DFT results

compound, symmetry, case, theory, work function [eV]
TiBi4(1 0 1) surface, "P4/mcc, no. 124", 8.9 Å film, vdW-DF, 4.0
MgLaIrGe2(1 0 0) surface, "I-4m2, no. 119", 6.2 Å film, BEEF-vdW, 3.8
WIr2In(1 1 0) surface, "P4/mmm, no. 123", 4.0 Å film, r2SCAN+SOC, 4.7
Hf2TaSe3Te3, Cm, "sheet, 2 layers", HSE06+D3(BJ), 4.7